{"formula": "rhombohedral Ba2PtSi", "sg": "R3m", "xc": "SevenNet-0 (machine-learned potential)", "elastic stiffness coefficient c11 [GPa]": 32.66, "elastic stiffness coefficient c12 [GPa]": 22.38, "elastic stiffness coefficient c13 [GPa]": 0.84, "elastic stiffness coefficient c33 [GPa]": 1.29, "elastic stiffness coefficient c44 [GPa]": -0.06}
{"formula": "ZrW2O8", "sg": "P-3m1", "xc": "r2SCAN+D3(BJ)", "remark": "doubtful: the cell is unstable against strain in DFT", "elastic stiffness coefficient c11 [GPa]": 94.96, "elastic stiffness coefficient c12 [GPa]": 93.39, "elastic stiffness coefficient c13 [GPa]": 25.38, "elastic stiffness coefficient c33 [GPa]": 15.54, "elastic stiffness coefficient c44 [GPa]": -7.18}
{"formula": "cubic Rb2MnI6", "sg": "Fm-3m", "xc": "DFT-PBEsol", "elastic stiffness coefficient c11 [GPa]": 13.62, "elastic stiffness coefficient c12 [GPa]": 13.47, "elastic stiffness coefficient c44 [GPa]": 8.09, "largest on-site spin moment [Bohr magnetons]": 3.228}
{"formula": "rhombohedral Ni2Sn3", "sg": "R-3c", "xc": "DFT (r2SCAN)", "remark": "doubtful: the cell is unstable against strain in DFT", "elastic stiffness coefficient c11 [GPa]": 92.56, "elastic stiffness coefficient c12 [GPa]": 110.1, "elastic stiffness coefficient c13 [GPa]": 84.66, "elastic stiffness coefficient c33 [GPa]": 121.1, "elastic stiffness coefficient c44 [GPa]": 38.82}
{"formula": "trigonal RbNaHgF6", "sg": "P312", "xc": "DFT-PBEsol", "remark": "doubtful: the cell is unstable against strain in DFT", "elastic stiffness coefficient c11 [GPa]": 15.86, "elastic stiffness coefficient c12 [GPa]": 36.09, "elastic stiffness coefficient c13 [GPa]": 14.68, "elastic stiffness coefficient c33 [GPa]": 22.11, "elastic stiffness coefficient c44 [GPa]": 10.31}
{"formula": "cubic Sc2Ni6B", "sg": "Fm-3m", "xc": "DFT-PBEsol", "remark": "doubtful: the cell is unstable against strain in DFT", "elastic stiffness coefficient c11 [GPa]": 238.8, "elastic stiffness coefficient c12 [GPa]": 150.7, "elastic stiffness coefficient c44 [GPa]": -21.14}
{"formula": "tetragonal PbSn4S5", "sg": "I4", "xc": "MACE-MPA-0 (machine-learned potential)", "elastic stiffness coefficient c11 [GPa]": 96.25, "elastic stiffness coefficient c12 [GPa]": 30.86, "elastic stiffness coefficient c13 [GPa]": 16.68, "elastic stiffness coefficient c33 [GPa]": 67.84, "elastic stiffness coefficient c44 [GPa]": -90.94}
{"formula": "trigonal Au3In3BiSb2", "sg": "P3m1", "xc": "PET-MAD-S 1.6 (machine-learned potential)", "elastic stiffness coefficient c11 [GPa]": 80.00, "elastic stiffness coefficient c12 [GPa]": 59.68, "elastic stiffness coefficient c13 [GPa]": 63.38, "elastic stiffness coefficient c33 [GPa]": 81.96, "elastic stiffness coefficient c44 [GPa]": 6.11}
{"formula": "wurtzite ZnO", "experiment": "C11 206 GPa (wurtzite, 298 K), C33 221 GPa (hexagonal, single crystal, 293 K, ultrasonic)", "xc": "WC", "elastic stiffness coefficient c11 [GPa]": 222.0, "elastic stiffness coefficient c33 [GPa]": 214.8}
{"formula": "K2Sr2Ge2O7", "sg": "P-3", "xc": "DFT (r2SCAN)", "remark": "doubtful: the cell is unstable against strain in DFT", "elastic stiffness coefficient c11 [GPa]": 28.70, "elastic stiffness coefficient c12 [GPa]": 52.84, "elastic stiffness coefficient c13 [GPa]": 6.92, "elastic stiffness coefficient c33 [GPa]": 55.45, "elastic stiffness coefficient c44 [GPa]": -3.35}
{"formula": "CuMnNiGeO6", "sg": "R3", "xc": "PET-OMat-S (machine-learned potential)", "remark": "not the ground state", "elastic stiffness coefficient c11 [GPa]": 279.3, "elastic stiffness coefficient c12 [GPa]": 162.6, "elastic stiffness coefficient c13 [GPa]": 106.5, "elastic stiffness coefficient c33 [GPa]": 248.8, "elastic stiffness coefficient c44 [GPa]": 9.83, "maximum zone-centre vibrational frequency of the computational cell [cm-1]": 609.0}
{"formula": "tetragonal Mg4ScTi3Rh4Pt4", "sg": "P-42m", "xc": "PET-OMAD-S (machine-learned potential)", "elastic stiffness coefficient c11 [GPa]": 140.0, "elastic stiffness coefficient c12 [GPa]": 197.3, "elastic stiffness coefficient c13 [GPa]": 126.5, "elastic stiffness coefficient c33 [GPa]": 221.0, "elastic stiffness coefficient c44 [GPa]": 74.52, "maximum zone-centre vibrational frequency of the computational cell [cm-1]": 355.4}
{"formula": "trigonal V2SnO6", "sg": "P-31m", "xc": "SevenNet-l3i5 (machine-learned potential)", "elastic stiffness coefficient c11 [GPa]": 195.7, "elastic stiffness coefficient c12 [GPa]": 247.9, "elastic stiffness coefficient c13 [GPa]": 138.3, "elastic stiffness coefficient c33 [GPa]": 225.2, "elastic stiffness coefficient c44 [GPa]": 35.67}
{"formula": "tetragonal BaCrO4", "sg": "I4_1/amd", "xc": "AM05", "elastic stiffness coefficient c11 [GPa]": 90.77, "elastic stiffness coefficient c12 [GPa]": 12.11, "elastic stiffness coefficient c13 [GPa]": 33.98, "elastic stiffness coefficient c33 [GPa]": 161.2, "elastic stiffness coefficient c44 [GPa]": 16.82}
{"formula": "tetragonal MgLaCuGa2", "sg": "I-4m2", "xc": "PET-OMAD-S (machine-learned potential)", "elastic stiffness coefficient c11 [GPa]": 73.97, "elastic stiffness coefficient c12 [GPa]": 75.11, "elastic stiffness coefficient c13 [GPa]": 55.72, "elastic stiffness coefficient c33 [GPa]": 100.8, "elastic stiffness coefficient c44 [GPa]": 42.44}
{"formula": "rhombohedral BaTl2Mo2O8", "sg": "R-3m", "xc": "SevenNet-0 (machine-learned potential)", "elastic stiffness coefficient c11 [GPa]": 26.44, "elastic stiffness coefficient c12 [GPa]": 28.65, "elastic stiffness coefficient c13 [GPa]": 18.81, "elastic stiffness coefficient c33 [GPa]": 55.36, "elastic stiffness coefficient c44 [GPa]": 4.10}
{"formula": "tetragonal Ba2IrCuS6", "sg": "I4/m", "xc": "MACE-MPA-0 (machine-learned potential)", "elastic stiffness coefficient c11 [GPa]": 100.7, "elastic stiffness coefficient c12 [GPa]": 55.93, "elastic stiffness coefficient c13 [GPa]": 27.91, "elastic stiffness coefficient c33 [GPa]": 72.72, "elastic stiffness coefficient c44 [GPa]": 6.97, "maximum zone-centre vibrational frequency of the computational cell [cm-1]": 288.1}
{"formula": "cubic NbGaF6", "sg": "Fm-3m", "xc": "PET-MAD-S 1.6 (machine-learned potential)", "elastic stiffness coefficient c11 [GPa]": 18.40, "elastic stiffness coefficient c12 [GPa]": 6.37, "elastic stiffness coefficient c44 [GPa]": -7.89}
{"formula": "tetragonal Mg2LaZn4", "sg": "I4/mmm", "xc": "DFT-PBEsol", "elastic stiffness coefficient c11 [GPa]": 122.3, "elastic stiffness coefficient c12 [GPa]": 40.79, "elastic stiffness coefficient c13 [GPa]": 37.71, "elastic stiffness coefficient c33 [GPa]": 81.72, "elastic stiffness coefficient c44 [GPa]": -13.54}
{"formula": "rhombohedral Mg2Au4AgAl", "sg": "R-3m", "xc": "EAM (force field)", "elastic stiffness coefficient c11 [GPa]": 156.7, "elastic stiffness coefficient c12 [GPa]": 95.97, "elastic stiffness coefficient c13 [GPa]": 75.97, "elastic stiffness coefficient c33 [GPa]": 177.2, "elastic stiffness coefficient c44 [GPa]": 12.63}
{"formula": "tetragonal RhIn6", "sg": "P4/mmm", "xc": "SevenNet-0 (machine-learned potential)", "remark": "doubtful: it relaxed to a cell whose proportions differ from the given one's by over 8%", "elastic stiffness coefficient c11 [GPa]": 66.62, "elastic stiffness coefficient c12 [GPa]": 48.36, "elastic stiffness coefficient c13 [GPa]": 43.89, "elastic stiffness coefficient c33 [GPa]": 57.84, "elastic stiffness coefficient c44 [GPa]": -5.23}
{"formula": "tetragonal KHI2", "sg": "I4/mcm", "xc": "MACE-MPA-0 (machine-learned potential)", "elastic stiffness coefficient c11 [GPa]": 21.37, "elastic stiffness coefficient c12 [GPa]": 13.33, "elastic stiffness coefficient c13 [GPa]": 4.68, "elastic stiffness coefficient c33 [GPa]": 8.69, "elastic stiffness coefficient c44 [GPa]": 0.06}
{"formula": "tetragonal Y5SnSe4", "sg": "I4/m", "xc": "SevenNet-0 (machine-learned potential)", "elastic stiffness coefficient c11 [GPa]": 133.6, "elastic stiffness coefficient c12 [GPa]": 48.92, "elastic stiffness coefficient c13 [GPa]": 29.88, "elastic stiffness coefficient c33 [GPa]": 162.2, "elastic stiffness coefficient c44 [GPa]": -6.09}
{"formula": "Ca2PdO4", "sg": "Fd-3m", "xc": "DFT-PBEsol", "remark": "doubtful: the cell is unstable against strain in DFT", "elastic stiffness coefficient c11 [GPa]": -264.4, "elastic stiffness coefficient c12 [GPa]": 304.8, "elastic stiffness coefficient c44 [GPa]": 25.49}